DFT results

* free-standing (001) slab of polar orthorhombic (Pca21) HfO2 with 12 cation layers, polar c axis, OH⁻ groups added to the positive face and H⁺ ions to the negative face, 1 of each per 26 Å² surface cell: one-shot HSE06 on r2SCAN+rVV10 orbitals and geometries (remark: not checked against measurements) specific surface energy (mean of both faces, relative to the crystal and free H2O at 0 K) 1.30 J m-2, energy measured from the monoclinic (P21/c) bulk and a reservoir of free H2O at 0 K 248.8 meV per cation, energy of the parent bulk crystal relative to the bulk monoclinic (P21/c) phase 71.9 meV per cation
* free-standing ZrO2 slab (parent phase: tetragonal P42/nmc, orientation: (110), cation layers: 8), indexed to lattice parameters 3.6, 3.6 and 5.2 Å, clean slab with relaxed in-plane lattice vectors, areas of the bulk-truncated slab: r2SCAN+rVV10 (remark: not checked against measurements) specific surface energy (mean of both faces) 1.94 J m-2, energy difference E − E_m (m: bulk monoclinic P21/c phase) 460.6 meV per cation, energy of the parent bulk crystal relative to the bulk monoclinic (P21/c) phase 60.9 meV per cation, size of the vacuum-level shift from one face to the other 0.01 eV
* substrate-free Hf0.5Zr0.5O2 film 8 cation layers thick, cut parallel to the (001) plane of the monoclinic P21/c crystal, alternating Hf and Zr planes, 2 H2O adsorbed per 27 Å² cell on each surface: LDA on r2SCAN+rVV10 geometries (remark: the same calculation in r2SCAN+rVV10 missed its lab check) specific surface energy (mean of both faces, relative to the crystal and free H2O at 0 K) -0.40 J m-2, mean H2O uptake energy per molecule, relative to the adsorbate-free film (negative if downhill) -1.916 eV